First-principles data

Calculations on gaseous SnC3ClH7O in the saturated vapor over solid Sn2(OiPr)2Cl2 (molecular crystal, space group P21/c, 2 formula units per primitive cell) with PBE0-D4//rev-vdW-DF2 (remark: the same calculation in rev-vdW-DF2 missed its lab check on differences between like compounds; melting and decomposition are ignored; this method overstates metal-organics' vapor pressures, on average over tenfold; the molecule's bonding changes as it leaves the crystal) yield a molar fraction at a saturation vapour pressure of 1 Torr of 6.2e-05.
With transition-state theory on r2SCAN+rVV10, we obtain for the reaction Mo(cht)(CO)3 → Mo(cht)(CO)2* + CO* (Mo(cht)(CO)3 = tricarbonyl(cycloheptatriene)molybdenum) at a full inhibitor layer of butanethiol (bound by BuSH → C4H9S* + ½ H2; 5.9 per nm²), less one molecule per cell, on bare molybdenum(110) (1.54 nm² cell, gas at 10 Pa) (remark: not checked against measurements; a higher saddle may lie on the way; from a constrained structure, not a true saddle; other bonds change too; the inhibitors move aside, over an unknown barrier; the top may be a constrained point on the way into the layer; with estimated vibrations) an Arrhenius activation energy referenced to the adsorbed state at 250 °C of 2.03 eV, a log₁₀ of the Arrhenius prefactor for the surface reaction starting from the adsorbed state, in s⁻¹, at 250 °C of 10.3, a log10 of the forward rate constant from the adsorbed state (s⁻¹) at 250 °C of -9.3 and a log10 of the reactive sticking probability at 250 °C of -22.2.
Calculations on an isolated pair of neutral Ne and Lu atoms (lowest electronic state found, relative to the separate atoms) with scalar-relativistic Hartree-Fock (remark: not checked against measurements) yield an interaction energy ΔE_int at 3.25 Å of 0.093 eV.
With HSE06-D3(BJ)//r2SCAN+rVV10, we obtain for the reaction [C4H9O3P]H* + Hf(NEtMe)4 → [C4H9O3P]Hf(NEtMe)3* + HNEtMe (Hf(NEtMe)4 = tetrakis(ethylmethylamido)hafnium) at a full inhibitor layer of butylphosphonic acid (bound by BuPO3H2 + OH* → PC4H10O3* + H2O; 3.3 per nm²), less one molecule per cell, on amorphous HfO2 with 6.7 OH per nm² (1.19 nm² cell) (remark: not checked against measurements; an unconfirmed saddle; one patch of a glass that a learned potential made) a transition-state energy relative to the separated reactants of -0.73 eV and a ΔE‡ (from the adsorbed state) of 0.69 eV.
Calculations on an N atom (bonded to 2 H and 2 C) of intact adsorbed HNMe2 on TiN(111), with a full layer of O in the places of the next N, and H on one O in three (coverage 1.08 per nm²) with r2SCAN on r2SCAN+rVV10 geometries (remark: an idealized termination; at best metastable, as a reacted form is lower; the hole is probably overscreened in this small cell) yield a final-state partial charge on N from Bader analysis, including the charge of the core hole of -1.24 e and a change in adsorbate Bader electron population from the ground state to the core-hole state (overestimates electron transfer) of 0.66.
Calculations on an O atom (bonded to 4 Zn at 1.96 to 2.00 Å) in amorphous-phase InGaZnO4 (defect-free, quenched sample 8) with HSE06 on r2SCAN geometries (remark: such values missed their lab check; a learned potential made the glass) yield a C_Q (e²qQ/h) of ¹⁷O of 1.69 MHz.
Calculations on the reaction [C2H5O]* + MoO2Cl2 → Cl* + [C2H5O]MoO2Cl at a full inhibitor layer of ethanol (bound by EtOH → C2H5O* + ½ H2; 4.7 per nm²) on bare Cu(111) (1.48 nm² cell, gas at 10 Pa) with transition-state theory on rev-vdW-DF2//r2SCAN+rVV10 (remark: not checked against measurements; a higher saddle may lie on the way; with estimated vibrations) yield a log10 of the net turnover frequency in s⁻¹ at 250 °C, neglecting competing reactions of 4.2, a log10 of the net turnover frequency in s⁻¹ at 400 °C, neglecting competing reactions of 4.0 and a log10 of the net turnover frequency in s⁻¹ at 550 °C, neglecting competing reactions of 3.6.
Calculations on one He atom on free-standing graphene with a Stone-Wales defect (at the transition state for passing through) with r2SCAN+rVV10 yield a deformation energy E_def of the sheet of 0.67 eV and a total magnetic moment of 0.00 μB.
With rev-vdW-DF2, we obtain for NH3* + I* → NH2* + HI* on Al-terminated Al3Ti(110) a breaking N-H bond distance at the TS of 1.67 Å, a H-I separation at the saddle point for the nascent bond of 1.76 Å, a magnitude of the imaginary vibrational wavenumber at the saddle point, slab kept rigid of 431 cm-1, a net charge on the adsorbate at the saddle point (Bader partitioning) of -0.85 e and a zero-point energy correction to the forward activation energy of -0.18 eV.
Calculations on a two-atom system of uncharged Co and As in free space (lowest electronic state found, spin-unrestricted) with scalar-relativistic r2SCAN yield a S² expectation value at an internuclear distance of 0.25 Å of 2.00, a S² expectation value at an internuclear distance of 0.3 Å of 2.00, a S² expectation value at an internuclear distance of 0.35 Å of 2.01, a S² expectation value at an internuclear distance of 0.4 Å of 2.00, a S² expectation value at an internuclear distance of 0.45 Å of 2.01 and a S² expectation value at an internuclear distance of 0.5 Å of 2.01.
With PBEsol, we obtain for diffusion of the Si vacancy along the (103)[010] symmetric tilt grain boundary in C11b MoSi2 (remark: not checked against measurements) a migration barrier Em, [010] direction of 0.97 eV, a migration barrier Em, [-301] direction of 1.68 eV, an excess migration barrier over bulk for the easiest direction of 0.39 eV and a migration barrier in the easiest direction minus the bulk's, plus the segregation energy of -1.47 eV.
Calculations on H2 adsorbed on RhAl(110) exposing both Al and Rh atoms with rev-vdW-DF2 yield a ZPE change on adsorption of 0.09 eV, a q_ads (Bader) of -0.04 e, a work function shift on adsorption at 1 adsorbate per 1.01 nm² of -0.22 eV and a highest harmonic vibrational frequency of the adsorbate of 2250 cm-1.
Calculations on Mo(CO)6 adsorbed on a full inhibitor layer of acetylacetone (enol) (bound by Hacac + OH* → C5H7O2* + H2O; 3.6 per nm²), less one molecule per cell, on amorphous Al2O3 with 7.2 OH per nm² (1.11 nm² cell, gas at 10 Pa) with transition-state theory on rev-vdW-DF2//r2SCAN+rVV10 (remark: not checked against measurements; one patch of a glass that a learned potential made; the slab has a lower form; with estimated vibrations) yield a log10(equilibrium coverage) of the molecularly adsorbed species at 250 °C, as a fraction of sites and with reactions neglected of -9.7.
With scalar-relativistic r2SCAN, we obtain for a two-atom system of uncharged Ar and Ga in free space (lowest electronic state found, relative to the separate atoms) (remark: not checked against measurements) an interaction energy ΔE_int at 1.8 Å of 4.357 eV, an interaction energy ΔE_int at 2 Å of 2.177 eV, an interaction energy ΔE_int at 2.2 Å of 1.093 eV, an interaction energy ΔE_int at 2.4 Å of 0.538 eV, an interaction energy ΔE_int at 2.6 Å of 0.252 eV and an interaction energy ΔE_int at 2.8 Å of 0.106 eV.
Calculations on the elementary step CH3CHNHCH3* + * → CH3CNHCH3* + H* on Ru(10-15) with harmonic transition-state theory on RPBE//rev-vdW-DF2 yield a log10 of the forward rate coefficient in s⁻¹ at 200 °C of 8.3, a log10 of the forward rate coefficient in s⁻¹ at 300 °C of 9.2, a log10 of the forward rate coefficient in s⁻¹ at 400 °C of 9.8 and a log10 of the reverse rate constant in s⁻¹ at 300 °C, per site at unit coverages of 6.8.
Calculations on the reaction CH3N(CH)N* → CH3NN* + CH* on Pt(111) with rev-vdW-DF2 (remark: not checked against measurements) yield an energy of reaction with all species adsorbed separately of -0.78 eV.